[DFT (LDA)] As₂Bi₄S₃ [P3̄m1, No. 164]: average volume per atom = 25.1 Å^3/atom
[DFT-PBEsol] In₂LaPt [Cmcm, No. 63], with the lattice vectors of Mg₂LaPt: density of states N(E) averaged over approximately EF ± 0.2 eV = 0.666 states/eV per atom
[DFT (LDA)] F₄GeNi [Pmn2₁, No. 31]: calculated VBM–CBM gap = 0.41 eV
[HSEsol] InN₆Sc₅ [P4/mmm, No. 123], -2% (001) biaxial strain: calculated VBM–CBM gap = 1.04 eV
[DFT (LDA)] CrCsO₆S [P312, No. 149]: net magnetization = 0.11 μB/atom
[HSE03] Ir₃Mo [P6₃/mmc, No. 194], uniaxial [11̄00] strain of +3%: density of states N(E) averaged over approximately EF ± 0.2 eV = 0.547 states/eV per atom
[DFT-PBEsol] LuNi₆Se₈ [Fm3̄m, No. 225] (remark: without LO-TO splitting): highest-frequency Γ mode without LO–TO splitting = 280 cm-1
[rev-vdW-DF2] HfSi₄TiZr₄ [P4/m, No. 83], -2% (001) biaxial strain: calculated VBM–CBM gap = 0.00 eV